Simulation summary

Q: What does MACE-MPA-0 (machine-learned potential) give for GaSc3Se3S3 (space group R3)?
A: The cell volume per atom is 22.2 Å^3/atom.

Task: estimate the BEEF-vdW result for ordered Ru2Si0.5Ge0.5 (space group Pmc21).
Answer: cell volume per atom 13.8 Å^3/atom

Q: What does rev-vdW-DF2 give for VMo2Se4Te2 (space group P3m1)?
A: The cell volume per atom is 22.5 Å^3/atom.

Task: estimate the r2SCAN+D3(BJ) result for SeOI2 (space group P21/c) (under an applied pressure of 1 GPa).
Answer: cell volume per atom 29.2 Å^3/atom